compound; symmetry; system; theory; shortest interatomic distance to Pt at the core [angstrom]; Loewdin partial charge of the platinum atom at the dislocation core [e]; distance of the lowest-energy site from the dislocation core centre [angstrom]; excess Voronoi volume of its most stable site in the clean dislocation core [%]
W (tungsten); Im-3m, No. 229; Pt on W's site at the ⟨100⟩ edge dislocation, Burgers vector ⟨100⟩, line along ⟨011⟩, glide plane (011), one defect per 8.9 Å of line; GGA-PBEsol; 2.58; 0.43; 1.6; -5.7